crystal, theory, DOS within ~0.2 eV of EF [states/eV per atom], avg. Fermi velocity vF [10⁵ m/s]
L12 Ga3Sc, PBE+SOC, 0.420, 6.928